r²SCAN run on Zr₂PbCaO₆ (space group I4̄2m) finished: formation enthalpy = -3.11 eV/atom
PBEsol run on V2STe2 (space group P-6m2) finished: formation enthalpy = -0.43 eV/atom
PBE run on Zr₂SnHfO₆Te₂ (space group Fmm2) (remark: doubtful: it includes the strain energy of another functional's geometry) finished: formation enthalpy = -2.28 eV/atom
PBE run on AlFe₃Mo₃Ge (space group Pm) finished: formation enthalpy = 0.00 eV/atom
PET-MAD-S 1.6+D3(BJ) (machine-learned potential) run on Ga₂InSb₃ (space group Cm) finished: formation enthalpy = -0.18 eV/atom
r²SCAN run on CaCu5-type Ir₅Th finished: formation enthalpy = -0.46 eV/atom
PBE+SOC run on CdCsI₂Br (space group Fmmm) finished: formation enthalpy = -1.27 eV/atom
PBE+U run on Al₆InCu₅Eu (space group Imm2) finished: formation enthalpy = -0.25 eV/atom
LDA run on Sn3Nb3C4Ge2 (space group P3m1) (remark: doubtful: it includes the strain energy of another functional's geometry) finished: formation enthalpy = 0.49 eV/atom
PET-OMat-S+D3(BJ) (machine-learned potential) run on Mg2SnSiN4 (space group Aem2) finished: formation enthalpy = -0.86 eV/atom
PBEsol run on V₂HfSi₃ (space group Cmmm) finished: formation enthalpy = -0.37 eV/atom
r²SCAN run on Si₁₁GeN₁₆ (space group P1) (remark: doubtful) finished: formation enthalpy = -1.23 eV/atom
r²SCAN run on Y2CaSe4 (space group Fd-3m) (remark: doubtful: it includes the strain energy of another functional's geometry) finished: formation enthalpy = -2.19 eV/atom
PET-OMat-S (machine-learned potential) run on ZnMnTe2 (space group R3m) (remark: not the ground state) finished: formation enthalpy = -0.29 eV/atom
PBE run on MoZrN₂ (space group R3̄m) finished: formation enthalpy = -0.91 eV/atom
r²SCAN run on Cu₂Te (space group C2/c) (remark: doubtful: it includes the strain energy of another functional's geometry) finished: formation enthalpy = 0.11 eV/atom; vs measured: Cu2Te (phase not stated): formation enthalpy = -10 kcal/mol (298 K)
PET-OMat-S (machine-learned potential) run on Zn₅S₄Se (space group R3m) finished: formation enthalpy = -0.79 eV/atom
PBE+U run on Mn₂K₂Si₂O₇ (space group P3̄1m) finished: formation enthalpy = -2.62 eV/atom
PBE run on AlVO₃ (space group Pnma) (remark: doubtful: it includes the strain energy of another functional's geometry) finished: formation enthalpy = -2.52 eV/atom
MACE-MPA-0 (machine-learned potential) run on Eu2InAl3 (space group R-3m) finished: formation enthalpy = -0.40 eV/atom
MACE-MPA-0 (machine-learned potential) run on RbHSO₄ (space group P2₁/c) finished: formation enthalpy = -1.73 eV/atom; vs measured: formation enthalpy = -1145.2 kJ/mol (298 K)
PBEsol run on δ-TaN (remark: doubtful) finished: formation enthalpy = -1.04 eV/atom; vs measured: TaN (hexagonal): formation enthalpy = -251 kJ/mol (298 K)
r²SCAN run on MgSiN₂ (space group P6̄m2) (remark: doubtful) finished: formation enthalpy = -0.63 eV/atom
PBEsol run on rhombohedral B₄C finished: formation enthalpy = -0.03 eV/atom; vs measured: formation enthalpy = -17.1 kcal/mol (298 K)
optB88-vdW run on Si₂SeCTe₅ (space group P3m1) finished: formation enthalpy = 0.54 eV/atom
PET-OMat-S (machine-learned potential) run on Al₃CuCo₂W₂ (space group Pmmm) (remark: doubtful: it relaxed to a cell whose proportions differ from the given one's by over 8%) finished: formation enthalpy = -0.02 eV/atom
PBE run on Ti₆BSi₂ (space group P6̄2m) finished: formation enthalpy = -0.66 eV/atom
PBE run on Sr2PbSnO6 (space group P4/mmm) finished: formation enthalpy = -1.78 eV/atom
PET-MAD-S 1.6 (machine-learned potential) run on AuSb₄ (space group Ccce) (remark: doubtful: it relaxed to a cell whose proportions differ from the given one's by over 8%) finished: formation enthalpy = 0.14 eV/atom
TPSS run on Co₆HfGe₄Si₂ (space group P6̄m2) (remark: doubtful: it includes the strain energy of another functional's geometry) finished: formation enthalpy = -0.46 eV/atom
rev-vdW-DF2 run on CaSSe₄ (space group Pmn2₁) finished: formation enthalpy = -0.43 eV/atom
rSCAN run on NbPbSr₂O₆ (space group P4/mmm) finished: formation enthalpy = -2.49 eV/atom